SOGGA gives TiVSeTe3 in P3m1 an average DOS within approximately ±0.2 eV of the Fermi level of 0.575 states/eV per atom, a spin polarization P close to the Fermi level of -19.93 % and a maximum site-projected spin moment of 0.925 μB.
DFT-PBEsol predicts that CoPdB2 in Amm2 has an average DOS within approximately ±0.2 eV of the Fermi level of 0.503 states/eV per atom, an average Fermi velocity of 3.531 10⁵ m/s, a Hill shear modulus of 96.04 GPa, an aggregate Young's modulus Y (VRH) of 257.9 GPa, a VRH Poisson's ratio of 0.343 and a longitudinal acoustic velocity (polycrystalline average) of 6.781 km s⁻¹.
DFT-PBEsol predicts that MgPtIn in I4mm has an average DOS within approximately ±0.2 eV of the Fermi level of 0.288 states/eV per atom, an average Fermi velocity of 8.901 10⁵ m/s, a Hill shear modulus of 34.64 GPa, an aggregate Young's modulus Y (VRH) of 93.87 GPa, a second-order elastic constant C11 of 124.7 GPa and a second-order elastic constant C12 of 112.4 GPa.
MS-B86bl predicts that ordered Ba0.5Ca0.5 in P63/mmc has an average DOS within approximately ±0.2 eV of the Fermi level of 1.304 states/eV per atom and an average Fermi velocity of 2.501 10⁵ m/s.
DFT-PBEsol gives Fe3PbGe2 in P-6m2 (cell parameters taken from Fe3Sn2Pb) an average DOS within approximately ±0.2 eV of the Fermi level of 0.713 states/eV per atom, a spin polarization P close to the Fermi level of -7.08 % and a maximum site-projected spin moment of 2.342 μB.
DFT-PBEsol gives Ti4WRu3 in P4/mmm an average DOS within approximately ±0.2 eV of the Fermi level of 0.542 states/eV per atom, a Hill shear modulus of 102.6 GPa, an aggregate Young's modulus Y (VRH) of 267.3 GPa, a second-order elastic constant C11 of 391.4 GPa, a second-order elastic constant C12 of 152.2 GPa and a second-order elastic constant C13 of 140.0 GPa.
r²SCAN+rVV10 predicts that Fe5Ga in Cmmm (-0.8% (001) biaxial strain) has an average DOS within approximately ±0.2 eV of the Fermi level of 0.526 states/eV per atom, a spin polarization P close to the Fermi level of -33.56 % and a maximum site-projected spin moment of 2.810 μB.
DFT-r2SCAN predicts that silver difluoride (AgF2) in P21/c (+0.5% (001) biaxial strain) has an average DOS within approximately ±0.2 eV of the Fermi level of 0.439 states/eV per atom, an E_strain of 0.057 meV atom⁻¹ and an average of the two in-plane principal stresses (tension taken as positive) of 0.095 GPa.
HSE12s predicts that AlB2-type scandium diboride (+1.6% biaxial strain parallel to (0001), zero out-of-plane strain) has an average DOS within approximately ±0.2 eV of the Fermi level of 0.224 states/eV per atom, an average Fermi velocity of 7.292 10⁵ m/s, an E_strain of 9.147 meV atom⁻¹ and an average of the two in-plane principal stresses (tension taken as positive) of 8.915 GPa.
TPSS predicts that Ti4WCu3 in P4/mmm has an average DOS within approximately ±0.2 eV of the Fermi level of 0.901 states/eV per atom, a spin polarization P close to the Fermi level of -3.08 % and a maximum site-projected spin moment of 0.678 μB.
r²SCAN+SOC gives Mg5GaSn in P4/mmm an average DOS within approximately ±0.2 eV of the Fermi level of 0.267 states/eV per atom.
r²SCAN+rVV10 predicts that TiRhCuGa in F-43m (+2.4% (111) biaxial strain) has an average DOS within approximately ±0.2 eV of the Fermi level of 0.755 states/eV per atom, an average Fermi velocity of 3.009 10⁵ m/s, an E_strain of 14.89 meV atom⁻¹ and an average of the two in-plane principal stresses (tension taken as positive) of 7.103 GPa.
MS-B86bl gives MgZr2Rh in P4mm (ε = +1.5% along [110], all other strain components zero) an average DOS within approximately ±0.2 eV of the Fermi level of 0.506 states/eV per atom, an average Fermi velocity of 3.901 10⁵ m/s, an E_strain of 2.100 meV atom⁻¹ and a uniaxial tensile stress (negative in compression) of 2.480 GPa.
DFT-r2SCAN gives TiZr2N in Immm an average DOS within approximately ±0.2 eV of the Fermi level of 0.653 states/eV per atom and an average Fermi velocity of 3.139 10⁵ m/s.
HISS gives ordered Ta0.5Nb0.5As0.5P0.5 in Imm2 an average DOS within approximately ±0.2 eV of the Fermi level of 0.089 states/eV per atom.
TM gives ZrNbAs in I4/mmm (+0.8% biaxial strain in the (001) plane) an average DOS within approximately ±0.2 eV of the Fermi level of 0.533 states/eV per atom, an E_strain of 1.999 meV atom⁻¹ and an average of the two in-plane principal stresses (tension taken as positive) of 2.498 GPa.
SG4 predicts that Na2HgTe2 in P21/m has an average DOS within approximately ±0.2 eV of the Fermi level of 0.274 states/eV per atom.
DFT-r2SCAN gives Ga3Sb2 in P-3m1 an average DOS within approximately ±0.2 eV of the Fermi level of 0.336 states/eV per atom, a direction-averaged ωp of 5.084 eV, an in-plane Drude plasma frequency of 5.002 eV, an unscreened plasma frequency along c of 5.244 eV, a directionally averaged resistivity–mean free path product of 17.98 10⁻¹⁶ Ω m² and a basal-plane resistivity scaling figure of merit (ρ0λ) of 18.35 10⁻¹⁶ Ω m².
DFT-HSE06 predicts that LaYPtGe in Amm2 has an average DOS within approximately ±0.2 eV of the Fermi level of 0.332 states/eV per atom, an average Fermi velocity of 4.445 10⁵ m/s, a Hill shear modulus of 35.32 GPa, an aggregate Young's modulus Y (VRH) of 92.68 GPa, a VRH Poisson's ratio of 0.312 and a longitudinal acoustic velocity (polycrystalline average) of 3.936 km s⁻¹.
r²SCAN+SOC predicts that HfCu in Pmma has an average DOS within approximately ±0.2 eV of the Fermi level of 1.307 states/eV per atom and an average Fermi velocity of 2.206 10⁵ m/s.
LDA (VWN) gives Ti3Zn2Ga in P4/mmm an average DOS within approximately ±0.2 eV of the Fermi level of 0.988 states/eV per atom.
DFT-r2SCAN gives ScCo2Hf in Fm-3m an average DOS within approximately ±0.2 eV of the Fermi level of 0.368 states/eV per atom, an average Fermi velocity of 6.042 10⁵ m/s, a spin polarization P close to the Fermi level of 60.63 % and a maximum site-projected spin moment of 1.198 μB.
vdW-DF-C09 predicts that PdO2F in C2221 has an average DOS within approximately ±0.2 eV of the Fermi level of 0.461 states/eV per atom.
DFT-PBEsol predicts that La2PdPt in Amm2 (cell parameters taken from La2PdCu) has an average DOS within approximately ±0.2 eV of the Fermi level of 0.722 states/eV per atom, an average Fermi velocity of 5.106 10⁵ m/s, a direction-averaged ωp of 4.952 eV and a directionally averaged resistivity–mean free path product of 11.89 10⁻¹⁶ Ω m².